First-principles data

HSE06 gives a nearest-neighbor N_O–W_Hf pair in HfZrO4 (space group Pc, no. 7) (alloy with ordered site occupancies, energetically preferred defect structure taken separately for each charge) (remark: not checked against measurements) a defect relaxation volume for q = 0 of 1.8 Å^3. r2SCAN gives a nearest-neighbor Ti_i–V_Ni pair in Ni2Al3 (space group P-3m1, no. 164) (in a hole beside the vacant site) a relaxation volume in a 180-site supercell of 8.9 Å^3, a d_min(defect–Al) of 2.58 Å, a Ti defect to vacant-site-center distance of 2.98 Å and a QTAIM charge of the Ti defect atom of 0.99 e. PBEsol gives B_i in CaF2 (space group Fm-3m, no. 225) (at the global minimum of its migration energy profile) (remark: a rival form or path lies close; not checked against measurements) a relaxation volume for q = -1, EF at the VBM of 22.5 Å^3 and a relaxation volume (charge state -1, electron reservoir at the CBM) of 11.7 Å^3. DD-r2SCAN gives a nearest-neighbor N_O–V_O pair in ZrSiO4 (space group I41/amd, no. 141) (lowest-energy configuration for each charge state) (remark: the spin is unsure; the pair may not be bound; not checked against measurements) a relaxation volume for q = -3, EF at the VBM of 6.3 Å^3, a relaxation volume (charge state -3, electron reservoir at the CBM) of -6.6 Å^3, a gradient of formation energy against tensile biaxial strain, (001) plane, charge -3, p-type limit (EF at VBM) of -19 meV/%, a strain derivative of the defect formation energy for uniaxial stress along [100] (tensile strain positive), charge state -3, EF at the VBM, minimum over defect orientations of -24 meV/% and a formation energy change per unit tensile strain under [100] uniaxial stress, highest value over orientations, q = -3, EF at the valence band maximum of 6 meV/%. HSE06 gives Te_O in wurtzite ZnO (space group P63mc, no. 186) (lowest-energy configuration for each charge state) (remark: not checked against measurements) a relaxation volume for q = +1, EF at the VBM of 22.5 Å^3, a relaxation volume (charge state +1, electron reservoir at the CBM) of 25.1 Å^3, a gradient of formation energy against tensile biaxial strain, (001) plane, charge +1, p-type limit (EF at VBM) of -292 meV/% and a dE^f/dε under [100] uniaxial tension, charge state +1, EF = EV of -82 meV/%. HSE06 predicts that a nearest-neighbor Nb_Hf–Sr_Hf pair in monoclinic HfO2 (lowest-energy configuration for each charge state) (remark: the pair may not be bound; not checked against measurements) has a relaxation volume for q = -3, EF at the VBM of 16.7 Å^3 and a relaxation volume (charge state -3, electron reservoir at the CBM) of 16.5 Å^3. HSE06 predicts that interstitial Fe in rhombohedral LaAlO3 (space group R-3c) (in the lowest form on its migration path) (remark: rough, as the host's stress is far from linear; a rival form or path lies close; not checked against measurements) has a relaxation volume for q = +3, EF at the VBM of 20.1 Å^3 and a relaxation volume (charge state +3, electron reservoir at the CBM) of 15.7 Å^3. PBEsol gives a nearest-neighbor Ca_Y–V_Y pair in cubic Y2O3 (at the global minimum of its migration energy profile) (remark: the pair may not be bound; a rival form or path lies close; not checked against measurements) a relaxation volume for q = -4, EF at the VBM of 18.4 Å^3 and a relaxation volume (charge state -4, electron reservoir at the CBM) of 2.0 Å^3. HSE06 predicts that a nearest-neighbor O_P–Sn_In pair in cubic InP (space group F-43m, no. 216) (lowest-energy configuration for each charge state) has a defect relaxation volume for q = 0 of -15.8 Å^3, a biaxial strain coefficient of the formation energy, (001) plane, tensile strain positive, charge state q = 0 of 63 meV/%, a minimum ∂E_form/∂ε over orientations, uniaxial tension along [110] with lateral relaxation, charge state 0 of -14 meV/% and a maximum ∂E_form/∂ε over orientations, uniaxial tension along [110] with lateral relaxation, charge state 0 of 77 meV/%. DD-r2SCAN gives F on C's site next to Si on C's site in 4H-SiC (space group P63mc) (in its lowest form at each charge) (remark: not checked against measurements) a relaxation volume for q = +1, EF at the VBM of 18.4 Å^3, a relaxation volume (charge state +1, electron reservoir at the CBM) of 18.9 Å^3, a gradient of formation energy against tensile biaxial strain, (001) plane, charge +1, p-type limit (EF at VBM) of -454 meV/%, a strain derivative of the defect formation energy for uniaxial stress along [100] (tensile strain positive), charge state +1, EF at the VBM, minimum over defect orientations of -286 meV/% and a formation energy change per unit tensile strain under [100] uniaxial stress, highest value over orientations, q = +1, EF at the valence band maximum of -4 meV/%. HSE06 predicts that a nearest-neighbor Zn_Si–Co_i pair in diamond cubic Si (lowest-energy configuration for each charge state) (remark: the spin is unsure) has a relaxation volume for q = +1, EF at the VBM of 6.4 Å^3, a relaxation volume (charge state +1, electron reservoir at the CBM) of 3.6 Å^3, a gradient of formation energy against tensile biaxial strain, (001) plane, charge +1, p-type limit (EF at VBM) of -49 meV/%, a strain derivative of the defect formation energy for uniaxial stress along [110] (tensile strain positive), charge state +1, EF at the VBM, minimum over defect orientations of -58 meV/% and a formation energy change per unit tensile strain under [110] uniaxial stress, highest value over orientations, q = +1, EF at the valence band maximum of 12 meV/%. r2SCAN gives a nearest-neighbor N_O–Zn_Sn pair in rutile SnO2 (lowest-energy configuration for each charge state) (remark: not checked against measurements) a relaxation volume for q = +2, EF at the VBM of 5.6 Å^3 and a relaxation volume (charge state +2, electron reservoir at the CBM) of 22.7 Å^3. r2SCAN gives a nearest-neighbor N_O–Si_La pair in hexagonal La2O3 (lowest-energy configuration for each charge state) (remark: not checked against measurements) a relaxation volume for q = +2, EF at the VBM of -2.9 Å^3, a relaxation volume (charge state +2, electron reservoir at the CBM) of -2.4 Å^3, a gradient of formation energy against tensile biaxial strain, (001) plane, charge +2, p-type limit (EF at VBM) of 221 meV/%, a strain derivative of the defect formation energy for uniaxial stress along [100] (tensile strain positive), charge state +2, EF at the VBM, minimum over defect orientations of -50 meV/% and a formation energy change per unit tensile strain under [100] uniaxial stress, highest value over orientations, q = +2, EF at the valence band maximum of 105 meV/%. HSE06 predicts that a nearest-neighbor Ga_Al–N_O pair in theta-Al2O3 (lowest-energy configuration for each charge state) (remark: not checked against measurements) has a relaxation volume for q = +1, EF at the VBM of 6.2 Å^3, a relaxation volume (charge state +1, electron reservoir at the CBM) of 13.5 Å^3, a gradient of formation energy against tensile biaxial strain, (001) plane, charge +1, p-type limit (EF at VBM) of -263 meV/% and a dE^f/dε under [100] uniaxial tension, charge state +1, EF = EV of -145 meV/%. HSE06 gives Ge on Zr's site next to Mg on Zr's site in monoclinic ZrO2 (space group P21/c) (in its lowest form at each charge) (remark: the pair may not be bound; not checked against measurements) a relaxation volume for q = -4, EF at the VBM of 11.1 Å^3, a relaxation volume (charge state -4, electron reservoir at the CBM) of 13.4 Å^3, a gradient of formation energy against tensile biaxial strain, (001) plane, charge -4, p-type limit (EF at VBM) of -291 meV/% and a dE^f/dε under [100] uniaxial tension, charge state -4, EF = EV of -219 meV/%. HSE06 predicts that a nearest-neighbor F_O–Zr_Sc pair in cubic Sc2O3 (lowest-energy configuration for each charge state) (remark: not checked against measurements) has a defect relaxation volume for q = 0 of 7.2 Å^3, a (dE_f/dε_∥)_min over orientations, (001) biaxial strain, tension positive, q = 0 of -102 meV/%, a max. slope of formation energy vs. (001) biaxial tensile strain across orientational variants of the defect, charge 0 of -88 meV/%, a minimum ∂E_form/∂ε over orientations, uniaxial tension along [110] with lateral relaxation, charge state 0 of -52 meV/% and a maximum ∂E_form/∂ε over orientations, uniaxial tension along [110] with lateral relaxation, charge state 0 of -15 meV/%.